Simulation summary

With HSE06, we obtain for Cu substituting for Ga (site 2 of 2) in beta-Ga2Se3 (space group Cc) (1 in 12) (remark: doubtful) a total spin magnetic moment of the cell of 0.500 μB and a maximum site-projected spin moment of 0.370 μB.